compound, system, method, remark, "O 1s binding energy shift without final-state effects, relative to the O average in the defect-free film [eV]", "O 1s binding energy shift without final-state effects, relative to the same atom in the absence of the defect [eV]"
amorphous InGaZnO4 of low density (4.75 g/cm³), "O atom (bonded to 2 In and 1 Ga; 2.76 Å from the defect) at an O vacancy holding one H (charge -1; as H on metal; the missing O was bonded to 2 In and 1 Ga; nearest metals Ga at 1.7 Å, In at 1.9 Å, Ga at 3.3 Å, Zn at 3.6 Å and In at 3.7 Å)", r²SCAN, "not checked against measurements; a learned potential made the glass; it may ionize in a larger cell; metals trap two of the electrons, and in HSE06 such forms are almost never as stable as charge +1; without the cell's charged background, about 0.2 eV higher per unit of positive charge; with the core hole its sign may differ", -0.07, 0.09